Simulation summary

ZnO, Cu–Na defect pair (CuZn–NaZn), Cs-symmetric defect, net charge 0 | HSE06 at r²SCAN's lattice | mean distance from Na to 4 O neighbours (for the defect's Na) 2.190 Å